Computed values

Si/Ti-terminated Ti5Si3(0001) with adsorbed cyclo-CH2CH2CH2CHCH by rev-vdW-DF2 (remark: the program warned about an electronic state) -> nearest-neighbour C_ads–Ti_surf distance 2.11 Å, nearest-neighbour H_ads–Ti_surf distance 2.01 Å, C–H bond distance in the adsorbate 1.14 Å, maximum C-C bond length within the adsorbate 1.56 Å
aniline adsorbed on bare TiN(111), ending in Ti, coverage 1.08 per nm², intact by rev-vdW-DF2 (remark: may include a change of the slab's magnetic state) -> shortest interfacial C-Ti bond, adsorbate C to substrate Ti 2.06 Å